First-principles data

fresnoite-type V3Rb2O8 | HSE06 | calculated direct band gap 2.94 eV
MgHf3N4 (space group C2/m) | r2SCAN | crystallographic density Dx 11.30 g/cc | ΔE vs. competing phases 34 meV atom⁻¹ | cohesive energy of the solid 6.79 eV/atom | DOS at EF 0.20 per eV per atom
Cu2MgGe2(102) (space group I4/mmm) | r2SCAN | surface energy 0.79 J m⁻²
CaNb15N16 (space group Fmm2) | r2SCAN | total magnetic moment per atom 0.00 μB/atom
Fe6CoGe (space group R-3m), (01-15) surface | r2SCAN | electron work function 4.23 eV
β-Li2TiO3 (space group C2/c) | derived from HSE06, and from the study of self-trapping (r2SCAN, with the carrier's self-interaction removed), with any spin-orbit correction | calculated energy gap, corrected for any spin-orbit coupling, minus the depth of the self-trapped electron state below the CBM 3.05 eV
orthorhombic ZnGeN2 (space group Pna21), neutral nitrogen vacancy, N-rich | r2SCANh | formation energy E_f 3.35 eV
ScNi3Ga2 (space group P63/mmc), (0001) surface | r2SCAN (remark: on (0001), N next to Ga and Ni, H to Ni) | r2SCAN dissociative adsorption energy of NH3 (adjacent fragments) -0.70 eV
LaIr3 (space group R-3m) | r2SCAN | shear modulus 45 GPa | modulus of elasticity 126 GPa
Pt13B2 (space group P-1), interstitial Cu | r2SCAN (remark: for that concentration alone, with the framework broken) | Cu binding energy (one added atom) -1.85 eV
Au3Ca2(010) (space group Immm) | r2SCAN | electron work function 3.83 eV
AlGa10ZnZr4 (space group P4mm) | r2SCAN+rVV10 | crystallographic density Dx 7.13 g/cc | ΔE vs. competing phases 30 meV atom⁻¹ | cohesive energy of the solid 4.25 eV/atom | DOS at EF 0.22 per eV per atom
Zr3C2N (space group P-3m1), interstitial oxygen | r2SCAN | O binding energy (one added atom) 0.68 eV | effective volume of one added oxygen atom 11.0 Å^3 | change in total magnetic moment of the cell on adding one O atom 0.00 μB
Hg2SrTe3(010) (space group Cc) | the study of adsorption in HSE06+D4 (starting from r2SCAN+rVV10's structures) | ΔE_ads of S (HSE06-D4) -0.02 eV
HoAu2Zn9 (space group I41/amd), (210) surface | the study of adsorption in BEEF-vdW (on RPBE's structures) | BEEF-vdW uncertainty in the adsorption energy of OH 0.23 eV | Bayesian error estimate σ for the adsorption energy of chlorine (BEEF-vdW) 0.19 eV | σ_BEEF-vdW(ΔE_ads(Cl) − ΔE_ads(OH)) 0.07 eV
alpha-Cr2SrO4 | HSE06 | total magnetic moment per atom 0.00 μB/atom